TiN(111) slab capped by a complete layer of NH in place of the next N plane, surface N atom (bonded to 3 Ti, and to Hf of the adsorbate; level with the adsorbate-free surface's top heavy atom) beside the adsorbed product of the step N-H* + HfCl4 → N-HfCl3* + HCl, adsorbate coverage of 1.08 per nm² by r2SCAN+rVV10 (remark: an idealized termination; the product may have lower forms) -> shortest N–Ti bond 1.98 Å, d_max(N–Ti) 2.03 Å, surface–adsorbate N–Hf bond length 2.11 Å